Calculated properties

OH-terminated α-quartz SiO2(0001) with 9.7 OH nm⁻² as geminal silanols, C atom (in C12H33N4Zr; bonded to 2 H, N and C; C-N 1.48 Å, C-C 1.51 Å) of reacted Zr(NEtMe)4 (turned into C12H33N4Zr (with H from the slab, on O)), adsorbate coverage of 0.70 per nm²
functional: r2SCAN ΔSCF on r2SCAN+rVV10 geometries
remark: not checked against measurements; other products may be lower
core-level C 1s binding-energy shift (relative to C bonded to 2 H, N and C in gaseous Zr(NEtMe)4): 0.76 eV
initial-state part of the C 1s shift (relative to C bonded to 2 H, N and C in gaseous Zr(NEtMe)4): 1.22 eV
final-state (screening) part of the C 1s shift (relative to C bonded to 2 H, N and C in gaseous Zr(NEtMe)4): -0.46 eV